DFT results

When tetragonal RhPdZnAl intermetallic (#99) is calculated with HSE06, the lowest optical phonon frequency at Γ (imaginary shown as negative) is 122.7 cm-1. When Mg3Au4Al (P4/mmm) is calculated with PBEsol, the lowest optical phonon frequency at Γ (imaginary shown as negative) is 42.37 cm-1, the 300 K lattice-scattering resistivity in the basal plane is 8.119 uOhm cm, the phonon-limited resistivity along the c axis at 300 K is 10.40 uOhm cm, the EPC constant λ is 0.499 and the electronic mean free path ℓ at 300 K is 11.98 nm. When tetragonal rubidium calcium magnesium arsenide (Rb2CaMgAs2) (#115) is calculated with PET-OMat-S (machine-learned potential), the lowest optical phonon frequency at Γ (imaginary shown as negative) is 58.65 cm-1. We ran HSE06 on hexagonal Hf2Ta2Al3 intermetallic (#191) and found that its lowest optical phonon frequency at Γ (imaginary shown as negative) is 76.76 cm-1. We ran PBEsol on In2BP3 (I-4m2) and found that its lowest optical phonon frequency at Γ (imaginary shown as negative) is 51.69 cm-1. We ran HSE06 on ZrGe (Pnma) and found that its lowest optical phonon frequency at Γ (imaginary shown as negative) is 106.3 cm-1. We ran PBEsol on trigonal C6Si2VW3 (#156) (pressure: 10 GPa) and found that its lowest optical phonon frequency at Γ (imaginary shown as negative) is 17.30 cm-1. We ran MACE-MPA-0 (machine-learned potential) on Ti3TaIn2 (P4/mmm) and found that its lowest optical phonon frequency at Γ (imaginary shown as negative) is 80.69 cm-1. When Pb2SnSTeSe (Imm2) is calculated with r2SCAN, the lowest optical phonon frequency at Γ (imaginary shown as negative) is -67.55 cm-1. When tetragonal HfZnIn2 intermetallic (#123) is calculated with PBEsol, the lowest optical phonon frequency at Γ (imaginary shown as negative) is 104.2 cm-1. We ran HSE06 on tetragonal scandium cobalt nickel boride (ScCoNiB2) (#119) and found that its lowest optical phonon frequency at Γ (imaginary shown as negative) is 234.6 cm-1. We ran rVV10 on trigonal hafnium titanium sulfide (Hf2TiS6) (#164) and found that its lowest optical phonon frequency at Γ (imaginary shown as negative) is -50.05 cm-1. When tetragonal Al8NP7 (#115) (pressure: 1.5 GPa) is calculated with PBEsol, the lowest optical phonon frequency at Γ (imaginary shown as negative) is 116.7 cm-1, the Tr(κ_L)/3 at 300 K is 40.70 W m-1 K-1, the κ_L perpendicular to c at 300 K is 41.40 W m-1 K-1, the c-axis κ_lat at 300 K is 39.30 W m-1 K-1 and the orientation-averaged phonon thermal conductivity at 300 K for isotopically pure material is 40.70 W m-1 K-1. We ran r2SCAN on tetragonal calcium tungsten oxide (CaWO4) (#88) (+3% uniaxial deformation along [001]) and found that its lowest optical phonon frequency at Γ (imaginary shown as negative) is 78.67 cm-1. We ran SevenNet-l3i5+D3(BJ) (machine-learned potential) on cubic lithium niobium osmium silicide (LiNbOsSi) (#216) and found that its lowest optical phonon frequency at Γ (imaginary shown as negative) is 159.8 cm-1. When tetragonal As2Cu2GeSiZr2 (#115) is calculated with PET-MAD-S 1.6 (machine-learned potential), the lowest optical phonon frequency at Γ (imaginary shown as negative) is 92.26 cm-1. When hexagonal Br2FLa (#194) (-0.75% uniaxial deformation along [11-20]) is calculated with rVV10, the lowest optical phonon frequency at Γ (imaginary shown as negative) is 20.71 cm-1. We ran MACE-MPA-0 (machine-learned potential) on CdAl4P4Se (R3m) and found that its lowest optical phonon frequency at Γ (imaginary shown as negative) is 43.56 cm-1. When Ti4InMgC2 (P-6m2) is calculated with PBEsol, the lowest optical phonon frequency at Γ (imaginary shown as negative) is 63.50 cm-1, the 300 K lattice-scattering resistivity in the basal plane is 13.52 uOhm cm, the phonon-limited resistivity along the c axis at 300 K is 116.4 uOhm cm, the EPC constant λ is 0.186 and the electronic mean free path ℓ at 300 K is 9.811 nm. When cubic cobalt aluminum silicide (Co2AlSi) (#225) (ε_biax = +1.6% in the (110) plane) is calculated with HISS, the lowest optical phonon frequency at Γ (imaginary shown as negative) is 250.1 cm-1. We ran HSE06 on AuCoP (F-43m) and found that its lowest optical phonon frequency at Γ (imaginary shown as negative) is 137.4 cm-1. When NaLiTeO4 (I-4) (+2.4% uniaxial strain along [110], other dimensions held) is calculated with HSE06, the lowest optical phonon frequency at Γ (imaginary shown as negative) is 140.4 cm-1. When rhombohedral cadmium mercury zinc sulfide (Cd2HgZnS4) (#160) is calculated with Stillinger-Weber (force field), the lowest optical phonon frequency at Γ (imaginary shown as negative) is 47.98 cm-1. When rhombohedral sodium aluminum sulfide (NaAlS2) (#166) (in the unit cell of AgAlS2) is calculated with r2SCAN, the lowest optical phonon frequency at Γ (imaginary shown as negative) is -156.2 cm-1, the mean electronic dielectric constant ε_∞ is 4.742, the static refractive index n(0) averaged over directions is 2.178 and the Δn (n_e − n_o) is -0.192. We ran Buckingham (force field) on anatase (O2Ti) (+1.6% uniaxial deformation along [001], cell otherwise fixed) and found that its lowest optical phonon frequency at Γ (imaginary shown as negative) is 223.0 cm-1. We ran HSE06 on tetragonal gold copper gallium arsenide (Au4CuGaAs) (#123) (remark: doubtful: it relaxed to a cell whose proportions differ from the given one's by over 8%) and found that its lowest optical phonon frequency at Γ (imaginary shown as negative) is 32.31 cm-1. When tetragonal Sc2NbZn intermetallic (#123) (ε_biax = -3.6% in the (100) plane) is calculated with r2SCAN, the lowest optical phonon frequency at Γ (imaginary shown as negative) is 129.0 cm-1. When tetragonal Br4Si (#121) (pressure: 1 GPa) is calculated with rVV10, the lowest optical phonon frequency at Γ (imaginary shown as negative) is 54.21 cm-1. When tetragonal Ag2GeMgSe4 (#82) (+1.6% uniaxial deformation along [100], cell otherwise fixed) is calculated with PET-MAD-S 1.6 (machine-learned potential), the lowest optical phonon frequency at Γ (imaginary shown as negative) is 25.23 cm-1. We ran MACE-MPA-0 (machine-learned potential) on hexagonal Ti6InBi intermetallic (#187) and found that its lowest optical phonon frequency at Γ (imaginary shown as negative) is 65.27 cm-1. We ran LDA on CdI2-type Se2Sn (+4.5% uniaxial deformation along [11-20]) and found that its lowest optical phonon frequency at Γ (imaginary shown as negative) is 129.0 cm-1. When orthorhombic iridium silicide (Ir5Si) (#65) (in the unit cell of Co5Si) is calculated with r2SCAN, the lowest optical phonon frequency at Γ (imaginary shown as negative) is 169.4 cm-1.